Computed values

* hexagonal BePd₆Sb₂ (space group P6̄2m, no. 189): DFT (r2SCAN) reflectance (450 nm) 54 %, reflectance (550 nm) 53 %, reflectance (633 nm) 50 %, reflectance (650 nm) 51 %
* LaMgPt2Ga (space group I-4m2): DFT (r2SCAN) reflectance (450 nm) 37 %, reflectance (550 nm) 49 %, reflectance (633 nm) 59 %, reflectance (650 nm) 59 %
* SrPt2Ga (space group R-3m): DFT (r2SCAN) reflectance (450 nm) 50 %, reflectance (550 nm) 57 %, reflectance (633 nm) 61 %, reflectance (650 nm) 62 %
* monoclinic PtPdGe₂ (space group P2₁/m, no. 11): DFT (r2SCAN) reflectance (450 nm) 50 %, reflectance (550 nm) 54 %, reflectance (633 nm) 51 %, reflectance (650 nm) 51 %
* orthorhombic NiDyGe (space group Pnma, no. 62): DFT (r2SCAN) reflectance (450 nm) 40 %, reflectance (550 nm) 43 %, reflectance (633 nm) 46 %, reflectance (650 nm) 47 %
* PtAu2Bi6 (space group P-31m): r2SCAN+rVV10 reflectance (450 nm) 68 %, reflectance (550 nm) 67 %, reflectance (633 nm) 71 %, reflectance (650 nm) 72 %
* orthorhombic Ga₃Rh₂Y₃ (space group Cmcm, no. 63): DFT (r2SCAN) reflectance (450 nm) 46 %, reflectance (550 nm) 51 %, reflectance (633 nm) 54 %, reflectance (650 nm) 54 %
* orthorhombic Zn₃AgLa₃ (space group Imm2, no. 44): DFT (r2SCAN) reflectance (450 nm) 61 %, reflectance (550 nm) 67 %, reflectance (633 nm) 67 %, reflectance (650 nm) 68 %
* orthorhombic PtCo (space group Cmcm, no. 63): DFT (r2SCAN) reflectance (450 nm) 66 %, reflectance (550 nm) 64 %, reflectance (633 nm) 68 %, reflectance (650 nm) 67 %
* SrNiP2 (space group Cmcm): DFT (r2SCAN) reflectance (450 nm) 37 %, reflectance (550 nm) 43 %, reflectance (633 nm) 50 %, reflectance (650 nm) 51 %
* orthorhombic Au₅AgBa₆ (space group Immm, no. 71): DFT (r2SCAN) reflectance (450 nm) 41 %, reflectance (550 nm) 32 %, reflectance (633 nm) 37 %, reflectance (650 nm) 39 %
* HfBe2 (space group P6/mmm): DFT (r2SCAN) reflectance (450 nm) 37 %, reflectance (550 nm) 55 %, reflectance (633 nm) 62 %, reflectance (650 nm) 63 %
* Sc2TiZn3 (space group P4/mmm): DFT (r2SCAN) reflectance (450 nm) 49 %, reflectance (550 nm) 49 %, reflectance (633 nm) 50 %, reflectance (650 nm) 50 %
* tetragonal Sn₄Au₃MgBa₂ (space group P4̄m2, no. 115): DFT (r2SCAN) reflectance (450 nm) 48 %, reflectance (550 nm) 47 %, reflectance (633 nm) 49 %, reflectance (650 nm) 49 %
* monoclinic ZrMg₂ (space group C2/m, no. 12): DFT (r2SCAN) reflectance (450 nm) 60 %, reflectance (550 nm) 61 %, reflectance (633 nm) 60 %, reflectance (650 nm) 60 %
* orthorhombic Zn₂PdMg (space group Pmmn, no. 59): DFT (r2SCAN) reflectance (450 nm) 53 %, reflectance (550 nm) 64 %, reflectance (633 nm) 77 %, reflectance (650 nm) 78 %
* Ba2Au6AlSi (space group Immm): DFT (r2SCAN) reflectance (450 nm) 40 %, reflectance (550 nm) 45 %, reflectance (633 nm) 53 %, reflectance (650 nm) 52 %
* orthorhombic AuPtCa (space group Imma, no. 74): DFT (r2SCAN) reflectance (450 nm) 55 %, reflectance (550 nm) 57 %, reflectance (633 nm) 62 %, reflectance (650 nm) 63 %
* tetragonal MoTiN (space group P4/nmm, no. 129): DFT (r2SCAN) reflectance (450 nm) 54 %, reflectance (550 nm) 60 %, reflectance (633 nm) 57 %, reflectance (650 nm) 56 %
* BaLa2Ag2In2 (space group R-3m): DFT (r2SCAN) reflectance (450 nm) 51 %, reflectance (550 nm) 54 %, reflectance (633 nm) 55 %, reflectance (650 nm) 56 %
* monoclinic Ni₂KP₂ (space group C2/m, no. 12): DFT (r2SCAN) reflectance (450 nm) 40 %, reflectance (550 nm) 46 %, reflectance (633 nm) 50 %, reflectance (650 nm) 50 %
* orthorhombic Sn₇Cu₂Ba₃ (space group Cmmm, no. 65): DFT (r2SCAN) reflectance (450 nm) 51 %, reflectance (550 nm) 58 %, reflectance (633 nm) 61 %, reflectance (650 nm) 61 %
* TaMnFeIr (space group F-43m): DFT (r2SCAN) reflectance (450 nm) 52 %, reflectance (550 nm) 57 %, reflectance (633 nm) 56 %, reflectance (650 nm) 57 %
* orthorhombic IrRuNiTi (space group Pmmm, no. 47): DFT (r2SCAN) reflectance (450 nm) 67 %, reflectance (550 nm) 67 %, reflectance (633 nm) 62 %, reflectance (650 nm) 62 %